{"formula": "Ga-Zn-O in the amorphous phase (Ga:Zn at. ratio 1:2)", "case": "O atom (bonded to 1 Ga and 3 Zn; to 1 Ga and 2 Zn without the defect; 3.22 Å from the defect) at interstitial H (charge -1; as H on metal; nearest metals Zn at 1.6 Å, Zn at 2.0 Å, Zn at 2.4 Å, Ga at 2.5 Å and Ga at 2.9 Å)", "xc": "LAK on r2SCAN geometries", "remark": "such values missed their lab check; a learned potential made the glass; usually not the lowest form at this charge; includes a lasting rearrangement of the glass", "¹⁷O QCC (C_Q) [MHz]": 3.42}
{"formula": "In-Zn-O in the amorphous phase (In:Zn at. ratio 1:5)", "case": "O atom (bonded to 4 Zn at 1.96 to 2.08 Å) (the higher in coupling of 2 such), defect-free, quenched sample 5", "xc": "r2SCAN with semicore states", "remark": "such values missed their lab check; a learned potential made the glass", "¹⁷O QCC (C_Q) [MHz]": -2.16}
{"formula": "Ga-Zn-O in the amorphous phase (Ga:Zn at. ratio 1:5)", "case": "O atom (bonded to 4 Zn; 3.58 Å from the defect) at interstitial H (charge +1; as a hydroxyl; nearest metals Zn at 2.5 Å, Zn at 2.5 Å, Ga at 2.7 Å, Zn at 2.9 Å and Zn at 3.3 Å)", "xc": "LAK on r2SCAN geometries", "remark": "such values missed their lab check; a learned potential made the glass", "¹⁷O QCC (C_Q) [MHz]": 2.54}
{"formula": "Ga-Zn-O in the amorphous phase (Ga:Zn at. ratio 5:1)", "case": "O atom (bonded to 2 Ga and 1 Zn; 1.81 Å from the defect) at interstitial H (charge -1; as a hydroxyl; nearest metals Ga at 2.3 Å, Zn at 2.4 Å, Ga at 2.6 Å, Ga at 3.1 Å and Zn at 3.2 Å)", "xc": "DFT (r2SCAN)", "remark": "such values missed their lab check; a learned potential made the glass; metals trap two of the electrons", "¹⁷O QCC (C_Q) [MHz]": 3.89, "EFG asymmetry parameter η": 0.59}
{"formula": "amorphous In-Ga-Zn-O (In:Ga:Zn = 3:2:1)", "case": "O atom (bonded to 2 In and 1 Ga; 2.99 Å from the defect) at an O vacancy holding one H (charge -1; as H on metal; the missing O was bonded to 2 In, 1 Ga and 1 Zn; nearest metals Zn at 1.8 Å, Ga at 2.0 Å, In at 2.2 Å, In at 2.6 Å and In at 3.3 Å)", "xc": "DFT (r2SCAN)", "remark": "such values missed their lab check; a learned potential made the glass; it may ionize in a larger cell; metals trap two of the electrons, and in HSE06 such forms are almost never as stable as charge +1; includes a lasting rearrangement of the glass", "¹⁷O QCC (C_Q) [MHz]": 4.78, "EFG asymmetry parameter η": 0.70}
{"formula": "Ga-Zn-O in the amorphous phase (Ga:Zn at. ratio 2:1)", "case": "O atom (bonded to 3 Ga; 3.48 Å from the defect) at an O vacancy with two H 3.4 and 5.8 Å away (charge +2; as one H on metal and a hydroxyl; the missing O was bonded to 2 Ga and 1 Zn; the metals nearest to the vacant site are Ga at 1.7 Å, Ga at 2.0 Å, Zn at 2.2 Å, Ga at 3.3 Å and Zn at 3.4 Å)", "xc": "LAK on r2SCAN geometries", "remark": "such values missed their lab check; a learned potential made the glass; includes a lasting rearrangement of the glass", "¹⁷O QCC (C_Q) [MHz]": 4.70}
{"formula": "a-InGaZnO4 (cooling rate 270 K/ps)", "case": "O atom (bonded to 2 In and 1 Zn; 2.98 Å from the defect) at an O vacancy with one H 3.5 Å away (charge -1; as H on metal; the missing O was bonded to 1 In and 3 Zn; the metals nearest to the vacant site are In at 1.6 Å, In at 1.8 Å, Zn at 2.0 Å, Zn at 3.6 Å and In at 3.9 Å)", "xc": "DFT (r2SCAN)", "remark": "such values missed their lab check; a learned potential made the glass; metals trap two of the electrons, and in HSE06 such forms are almost never as stable as charge +1; includes a lasting rearrangement of the glass", "¹⁷O QCC (C_Q) [MHz]": 3.96, "EFG asymmetry parameter η": 0.41}
{"formula": "In-Ga-O in the amorphous phase (In:Ga at. ratio 3:1)", "case": "O atom (bonded to 2 In and 1 Ga; 3.35 Å from the defect) at an O vacancy (charge +2; the missing O was bonded to 2 In and 1 Ga; nearest metals In at 2.3 Å, Ga at 2.3 Å, In at 2.4 Å, Ga at 3.2 Å and In at 3.4 Å)", "xc": "LAK on r2SCAN geometries", "remark": "such values missed their lab check; a learned potential made the glass; includes a lasting rearrangement of the glass", "¹⁷O QCC (C_Q) [MHz]": 4.89}
{"formula": "amorphous In-Ga-Zn-O (In:Ga:Zn = 1:1:4)", "case": "O atom (bonded to 1 Ga and 3 Zn; 3.57 Å from the defect) at interstitial H (charge -1; as H on metal; nearest metals Zn at 1.6 Å, Zn at 1.7 Å, Ga at 3.0 Å, Ga at 3.1 Å and Zn at 3.6 Å)", "xc": "HSE06 on r2SCAN geometries", "remark": "such values missed their lab check; a learned potential made the glass; usually not the lowest form at this charge; the sign means little, as η is near 1", "¹⁷O QCC (C_Q) [MHz]": -1.72}
{"formula": "amorphous In-Ga-Zn-O (In:Ga:Zn = 2:1:3)", "case": "O atom (bonded to 3 In at 2.03 to 2.08 Å), defect-free, quenched sample 4", "xc": "r2SCAN with semicore states", "remark": "such values missed their lab check; a learned potential made the glass", "¹⁷O QCC (C_Q) [MHz]": 4.63}
{"formula": "amorphous form of Ga2O3", "case": "O atom (bonded to 3 Ga; 3.04 Å from the defect) at interstitial H (charge -1; as H on metal; nearest metals Ga at 1.6 Å, Ga at 1.8 Å, Ga at 2.8 Å, Ga at 2.8 Å and Ga at 3.0 Å)", "xc": "LAK on r2SCAN geometries", "remark": "such values missed their lab check; a learned potential made the glass; usually not the lowest form at this charge; includes a lasting rearrangement of the glass", "¹⁷O QCC (C_Q) [MHz]": 4.67}
{"formula": "In-Ga-O in the amorphous phase (In:Ga at. ratio 1:5)", "case": "O atom (bonded to 3 Ga at 1.89 to 1.91 Å), defect-free, quenched sample 3", "xc": "r2SCAN with semicore states", "remark": "such values missed their lab check; a learned potential made the glass", "¹⁷O QCC (C_Q) [MHz]": 5.09}